First-principles data

bare Mo(110) versus methylated amorphous SiO2 (a model of SiOCH), with 2.8 Si-CH3 and 1.4 OH per nm², initial uptake of MoCl5 after the inhibitor aniline (100 Pa; a full layer wherever it stays), precursor at 10 Pa
functional: transition-state theory on r2SCAN+rVV10 (no better than guessing on published processes)
remark: this method missed its lab check on sticking probabilities; first steps on ideal surfaces, not a film's selectivity; one patch of a glass that a learned potential made; the slab may have a lower form; this approach missed its lab check on selectivity; uptake on SiOCH is rough
log10 of the ratio of the uptake rate on Mo(110) to that on SiOCH at 250 °C: 3.3